Computed values

formula; space group; system; functional; remark; result
zinc-blende GaP; #216; defect pair of interstitial hydrogen and nitrogen replacing phosphorus, 0 charge state, C_3v configuration; RPBE at r2SCAN's lattice; -; bond length r(N–H) at the defect centre (64-site cell, one-point Brillouin-zone sampling) 1.052 angstrom
adsorbate-free W(110); -; "N atom (in H3N2; bonded to 2 H and N, and to W of the surface) of the adsorbed product of the step N2H4 → NHNH2* + H* (N2H4 dissociates at a bond to H), areal coverage of 0.88 per square nanometer"; r2SCAN+rVV10; the product may have lower forms; "d(N–H) 1.02 angstrom; d(N–N) 1.46 angstrom; N–W(surf) bond length 2.26 angstrom; height above the topmost non-hydrogen atom of the adsorbate-free surface 2.1 angstrom"
bare (100)-oriented germanium surface with asymmetric dimers in a primitive (2×2) pattern; -; "N atom (in NH; bonded to H, and to 2 Ge of the surface) of reacted NH (inserted into a surface Ge-Ge bond), areal coverage of 0.78 per square nanometer"; r2SCAN+rVV10; other products may be lower; "d(N–H) 1.02 angstrom; shortest N(adsorbate)–Ge(surface) bond length 1.81 angstrom; maximum N–Ge bond distance to the substrate 1.95 angstrom; height above the topmost non-hydrogen atom of the adsorbate-free surface 0.4 angstrom"
GaN(10-10), with one F on each top Ga and one H on each top N; -; "N atom (in C8H25HfN4; bonded to H, 2 C and Hf; donating an H bond to N) of reacted Hf(NMe2)4 (turned into C8H25HfN4 (with H from the slab, on F)), coverage 1.01 per nm²"; r2SCAN+rVV10; other products may be lower; "d(N–H) 1.03 angstrom; minimum N–C bond length 1.47 angstrom; max. N-C bond distance 1.48 angstrom; d(N–Hf) 2.43 angstrom; donated H-bond length (H···N) 2.06 angstrom; height above the topmost non-hydrogen atom of the adsorbate-free surface 1.3 angstrom"